Calculated properties

Task: estimate the r²SCAN ΔSCF on r²SCAN+rVV10 geometries result for a C atom (in C5CrO5; bonded to O and Cr) of reacted Cr(CO)6 (split into C5CrO5 (on Cu) and CO (on Cu)) on bare Cu(111) slab (coverage 1.14 per nm²) (remark: its lab check passed, but had no case like this; other products may be lower; a charge-transfer final state, so the main line may lie higher).
Answer: binding energy Eb of the carbon 1s level with respect to the Fermi energy after calibration to one experimental line 286.09 eV

Q: What does RPBE ΔSCF on r²SCAN+rVV10 geometries give for a C atom (bonded to H, 2 C and Ru, and to Ru of the surface) of intact adsorbed (benzene)(1,3-cyclohexadiene)ruthenium on O-precovered Ru(0001) (0.25 ML, hcp sites, 2×2) (coverage 0.99 per nm²) (remark: its lab check passed, but had no case like this)?
A: The binding energy Eb of the carbon 1s level with respect to the Fermi energy after calibration to one experimental line is 284.38 eV.

Task: estimate the HSE06 ΔSCF on r²SCAN+rVV10 geometries result for a C atom (in C9H24HfN3; bonded to 2 H, N and C; one of 3 alike) of the adsorbed product of the step Si-H* + Hf(NEtMe)4 → Si-Hf(NEtMe)3* + HNEtMe on Si(100)-(2×1) with the dangling bond of every dimer atom saturated by one H (coverage 0.85 per nm²) (remark: its lab check passed, but had no case like this; the product may have lower forms).
Answer: C 1s core-level binding energy (CLBE, from the surface's pre-adsorption vacuum level, aligned to one measured peak) 290.81 eV

Task: estimate the r²SCAN ΔSCF on r²SCAN+rVV10 geometries result for a C atom (in C6H6N; bonded to N and 2 C) of the adsorbed product of the step OH* + aniline → NHPh* + H2O on hydroxyl-covered monoclinic HfO2(-111) with OH densities of 2.3 nm⁻² (terminal) and 2.3 nm⁻² (bridging) (coverage 0.76 per nm²) (remark: its lab check passed, but had no case like this; the product may have lower forms).
Answer: C 1s core-level binding energy (CLBE, from the surface's pre-adsorption vacuum level, aligned to one measured peak) 290.44 eV